LaYPt2In [P42/mnm] by r2SCAN => calculated bandgap 0.00 eV